Computed values

Formula & Space group & Functional & E$_{form}$ [eV atom⁻¹] \\
\hline
Sc5Hf3N8 & R-3m & r2SCAN & -2.17 \\
CdIn2SiAs4 & I-42m & r2SCAN+rVV10 & -0.27 \\